Simulation summary

With AM05, we obtain for Ta4Fe2NiPtSn4 in I-4 a formation energy of -0.30 eV/atom.
With r²SCAN+rVV10, we obtain for CdIn2HfO6 in P-6m2 (remark: doubtful: it includes the strain energy of another functional's geometry) a formation energy of -2.10 eV/atom.
Calculations on MgGaB4 in P6/mmm with r²SCAN+D3(BJ) (remark: doubtful: it includes the strain energy of another functional's geometry) yield a formation energy of 0.06 eV/atom.
Calculations on Tl2SnF2Cl4 in C2/m with vdW-DF-cx (remark: doubtful: it includes the strain energy of another functional's geometry) yield a formation energy of -1.60 eV/atom.
Calculations on CrTa4ZrB6 in P2/m with DFT (r2SCAN) yield a formation energy of -0.50 eV/atom.
With hybrid DFT (HSE06), we obtain for RhZn7 in Fm-3m (remark: doubtful: it includes the strain energy of another functional's geometry) a formation energy of -0.19 eV/atom.
Calculations on VMnFeIn in F-43m with DFT (r2SCAN) (remark: doubtful) yield a formation energy of -0.03 eV/atom.
With DFT (r2SCAN), we obtain for Mg2As2O7 in P-1 a formation energy of -2.09 eV/atom.
With DFT (r2SCAN), we obtain for Ir3Pd5 in Cmmm a formation energy of 0.15 eV/atom.
With PET-OMAD-S (machine-learned potential), we obtain for K2InBiI6 in R3 a formation energy of -0.99 eV/atom.
Calculations on ZrGe in P63/mmc (B4-type starting model) with LAK (remark: doubtful: it includes the strain energy of another functional's geometry) yield a formation energy of -0.37 eV/atom.
Calculations on Cu3In2Ag in Amm2 with DFT (PBEsol) yield a formation energy of 0.04 eV/atom.
Calculations on A15 Cr3Ru with SCAN yield a formation energy of 0.06 eV/atom.
With DFT (PBEsol), we obtain for Y5Se7 in C2/m a formation energy of -1.91 eV/atom.
Calculations on VMoCr2C2 in Pm with SevenNet-l3i5 (machine-learned potential) yield a formation energy of -0.24 eV/atom.
Calculations on VNi in Pmma with DFT (r2SCAN) yield a formation energy of -0.18 eV/atom.